According to r2SCAN+rVV10, the reaction HF(g) → HF(surface, split or whole) on surface of amorphous HfO2, initially clean, with HF adsorbed at an areal density of 0.8 nm⁻² (periodic surface cell, 1.20 nm² in area) (remark: not checked against measurements; one patch of a glass that a learned potential made) has a mean reaction energy (from zero up to this coverage) of -2.87 eV. At the ωB97M-V//ωB97X-D3(BJ) level, gaseous P(vinyl) (name: vinylphosphorus) shows a P 3p share of the extra electron's orbital in the rearranged anion of 73 %, a C 2p share of the extra electron's orbital in the rearranged anion of 26 % and a root-mean-square radius of the extra electron's orbital in the rearranged anion of 2.0 Å. According to LAK on r2SCAN geometries, an O atom (bonded to 2 In and 1 Ga; 3.07 Å from the defect) at an O vacancy (charge 0; the missing O was bonded to 4 In; nearest metals In at 1.7 Å, In at 2.1 Å, In at 2.5 Å, In at 2.6 Å and Ga at 3.8 Å) in amorphous indium-gallium oxide (1:1 In:Ga) (remark: such values missed their lab check; a learned potential made the glass; includes a lasting rearrangement of the glass) has a quadrupole coupling C_Q of ¹⁷O of 3.81 MHz. At the r2SCAN + Landauer transport level, the rock-salt TiC(001) / bcc W(110) junction (listed from the bottom up, matched at 5:7 surface cells, strained by up to 1.8%, each crystal's close-packed rows turned from the last one's by 9°) (remark: this method missed its lab check on sharp joins of pure metals; an idealized interface) shows a specific resistance of 7.64 fΩ m², a mean electron reflection probability (incident from the lower TiC) of 66.0 %, a mean electron reflection probability (incident from the upper W) of 87.9 % and a Landauer conductance per area of 0.1008 ×10¹⁵ S/m². At the r2SCAN + T-matrix and Boltzmann transport level, a carbon-for-beryllium substitution in bromellite (BeO) (q = -4, C relaxed off-site to a vacancy–interstitial-like geometry, no electron–phonon scattering, isotropic average) (remark: this method missed its lab check on dopants that give free carriers; the defect's scattering is probably a little low) shows a lattice thermal conductivity at 300 K (1e17 defects/cm³) of 352 W/(m K), a lattice thermal conductivity at 300 K (1e18 defects/cm³) of 340 W/(m K), a lattice thermal conductivity at 300 K (1e19 defects/cm³) of 255 W/(m K), a lattice thermal conductivity at 300 K (1e20 defects/cm³) of 92.6 W/(m K) and a lattice thermal conductivity at 300 K (1e21 defects/cm³) of 23.9 W/(m K). According to r2SCAN-D4/SMD//B3LYP-D4, the splitting of the germanium model compound GeH(GeH3)2-GeH3 at the Ge-Ge bond by the OH⁻ anion in water (explicit solvation by 3 extra waters, 1 molar etchant, direct channel, not via an adduct) (remark: this method missed its lab check; ωB97M-V's barriers for Ge and SiGe are far above those from measured etch rates) has a Gibbs energy barrier at 25 °C (largest rise from the reactants or any minimum reached first) of 99.8 kJ/mol and a log10 of the Eyring rate per bond in s⁻¹ (25 °C, 1 mol/L of etchant) of -4.7. According to rev-vdW-DF2, an adatom of Sb on free-standing monolayer phosphorene (remark: not checked against measurements) has a binding energy of the free neutral atom to the sheet (positive if bound) of 1.23 eV. At the r2SCAN-D4/SMD//B3LYP-D4 level, Si–Si scission by OH⁻(aq) at Si(OH)2-Si in a Si(100) cluster model (edge site, H-terminated Si10 cage) (3 additional explicit H₂O, etchant at 1 mol L⁻¹, associative reaction path) (remark: this method missed its lab check) shows a Gibbs energy barrier at 25 °C (largest rise from the reactants or any minimum reached first) of 62.6 kJ/mol and a log10 of the Eyring rate per bond in s⁻¹ (25 °C, 1 mol/L of etchant) of 1.8. According to transition-state theory on ωB97M-V//r2SCAN+rVV10, the reaction PH2(tBu) → PH(tBu)* + H* (opening one of the surface's Si-O bonds; PH2(tBu) = (tert-butyl)phosphine) on dried amorphous SiO2, with strained, exposed Si and 1.4 free OH per nm² (1.45 nm² cell, gas at 10 Pa) (remark: r2SCAN+rVV10 missed its lab check on sticking probabilities; one patch of a glass that a learned potential made; the slab has a lower form; with estimated vibrations) has a log10 of the rate constant of the reaction from the adsorbed state in s⁻¹ (250 °C) of 0.7. At the rev-vdW-DF2 level, the band of the Ge-Si stretch of SiH3 bonded to Ge (mixed with the motion of the slab's own bonds; one mode per cell) at the reacting site after the step Si2H6(g) → SiH3* + SiH3* (at neighbouring atoms of two dimers in one row (bare Si and bare Ge)) on otherwise H-terminated Si(001)-2×1 (computational cell 2.4 nm² in area) (remark: the product may have lower forms; less sure, as it couples to atoms that were held) shows a harmonic wavenumber of 335 cm-1. At the optB88-vdW//r2SCAN+rVV10 level, tetrakis(dimethylamido)zirconium adsorbed on a full inhibitor layer of acetylacetone (enol) (bound by Hacac → C5H7O2* + ½ H2; 2.7 per nm²), less one molecule per cell, on clean (111) surface of copper (1.48 nm² of surface per supercell) (remark: not checked against measurements; the inhibitors move aside, over an unknown barrier) shows a molecular adsorption energy (negative if bound) of -0.96 eV. According to r2SCAN (VASP), cadmium on an aluminum site at a coherent twin boundary (CTB) on (111) in Al (Fm-3m) (vs. its position in the bulk host) (remark: not checked against measurements) has a site energy (0.0 Å from the fault's middle, in hexagonal stacking) of -0.027 eV, a site energy (2.3 Å from the fault's middle, in cubic stacking) of 0.011 eV, a site energy (4.6 Å from the fault's middle, in cubic stacking) of -0.005 eV and a site energy (6.9 Å from the fault's middle, in cubic stacking) of -0.004 eV. According to ωB97M-V/SMD//B3LYP-D4, the second transition state in the aqueous cleavage of the Si-C bond of Si(OSiH3)3-CH3 (a cluster model of a low-k organosilicate) by OH⁻ with N(CH3)4⁺ (3 further explicit waters, etchant at 1 mol/L, its parts already together, associative path; at this point: Si-C breaks and H transfer) has a Si-C Wiberg bond order (bond to the leaving group) of 0.22, an intrinsic atomic orbital charge on the central Si of 1.85 e and an intrinsic atomic orbital charge on the leaving C of -1.02 e. At the DFT (r2SCAN) level, a fluorine-for-nitrogen substitution paired with a gallium vacancy defect in wurtzite GaN (overall spin moment 2 μB when the defect charge is +1, 1 μB when it is 0) (remark: the spin is unsure; from an extrapolated curve; such barriers missed their lab check, and real ones can be far lower) shows a classical capture barrier from the configuration-coordinate curves (electron capture at charge +1) of 1.52 eV. According to HSE06 on r2SCAN geometries, C1 Si1 (P63mc) (4H, strained along the (10-10) normal, no Poisson relaxation) (remark: not checked against measurements) has an ideal strength in uniaxial strain (estimated at r2SCAN's peak strain) of 55.0 GPa. According to DFT (r2SCAN), one impact of a neutral 6.8 eV Xe atom on pristine platinum (111) surface (angle to normal: 30°, impact parameters: 1.11 Å and 1.77 Å (two top-layer Pt atoms), slab temperature: 0 K, time: at max. force on projectile) (remark: not checked against measurements; one trajectory, not a mean) has a potential energy (relative to the slab at rest and the projectile far away) of 3.93 eV.